| compound | space group | functional | remark | electron band mass [m₀] |
|---|---|---|---|---|
| Ba2Cu2SSe2 | C2/m | r²SCAN | doubtful | 0.38 |